First-principles data

Sr2Rh3Pt (space group R-3m), at p = 2.5 GPa by GGA-PBEsol → average DOS within approximately ±0.2 eV of the Fermi level 0.894 states/eV per atom
VNbWRu3 (space group P4mm), +0.8% biaxial strain in the (001) plane by GGA-PBEsol → average DOS within approximately ±0.2 eV of the Fermi level 0.966 states/eV per atom, strain energy Es 1.619 meV atom⁻¹, average in-plane stress (tensile positive) 2.591 GPa
HfCr2C2 (space group R-3m), on the lattice of HfW2C2 by GGA-PBEsol → average DOS within approximately ±0.2 eV of the Fermi level 0.915 states/eV per atom, spin polarization near the Fermi level 44.15 %, maximum local spin moment 1.240 μ_B
TaPtNi2 (space group P4/mmm) by r2SCAN+SOC → average DOS within approximately ±0.2 eV of the Fermi level 1.175 states/eV per atom
NbHfB2 (space group Amm2), lattice parameters set to NbMoB2 values by r²SCAN → average DOS within approximately ±0.2 eV of the Fermi level 0.316 states/eV per atom, Fermi-surface average of vF 5.606 10⁵ m/s
V2Se (space group P4/nmm) by LDA (VWN) → average DOS within approximately ±0.2 eV of the Fermi level 0.825 states/eV per atom
Ta2V2C3 (space group R3m) by r²SCAN → average DOS within approximately ±0.2 eV of the Fermi level 0.381 states/eV per atom
Mo3NbW2Ag2 (space group Pmm2), at p = 3 GPa by SOGGA → average DOS within approximately ±0.2 eV of the Fermi level 0.894 states/eV per atom
RuCo2NiIrAl5 (space group Amm2) by SOGGA → average DOS within approximately ±0.2 eV of the Fermi level 0.399 states/eV per atom, maximum local spin moment 0.000 μ_B
Pt2FeCo (space group Imm2) by DFT-LDA → average DOS within approximately ±0.2 eV of the Fermi level 1.162 states/eV per atom, Fermi-surface average of vF 2.367 10⁵ m/s, spin polarization near the Fermi level -51.29 %, maximum local spin moment 2.802 μ_B
MnCoS2 (space group P-4m2) by HSE → average DOS within approximately ±0.2 eV of the Fermi level 0.180 states/eV per atom, Fermi-surface average of vF 5.837 10⁵ m/s
TaSnSe2 (space group P63/mmc) by HISS → average DOS within approximately ±0.2 eV of the Fermi level 0.290 states/eV per atom, G_VRH 31.14 GPa, Young's modulus (Voigt–Reuss–Hill average) 81.50 GPa, elastic tensor component C11 150.4 GPa, elastic tensor component C12 45.20 GPa, elastic tensor component C13 18.17 GPa
Ni3Ag2In (space group C2) by SCAN → average DOS within approximately ±0.2 eV of the Fermi level 0.811 states/eV per atom
Pd5Ag2Te (space group I4mm), +1.2% strain applied along the [001] axis by HSE → average DOS within approximately ±0.2 eV of the Fermi level 0.262 states/eV per atom, strain energy Es 0.650 meV atom⁻¹, tension-positive uniaxial stress 0.900 GPa
WPt6Ga (space group P4/mmm) by GGA-PBEsol → average DOS within approximately ±0.2 eV of the Fermi level 0.690 states/eV per atom, G_VRH 91.79 GPa, Young's modulus (Voigt–Reuss–Hill average) 247.3 GPa, elastic tensor component C11 373.1 GPa, elastic tensor component C12 232.1 GPa, elastic tensor component C13 214.2 GPa
ordered HfNiSi0.5Ge1.5 (space group Amm2) by DFT-LDA → average DOS within approximately ±0.2 eV of the Fermi level 0.289 states/eV per atom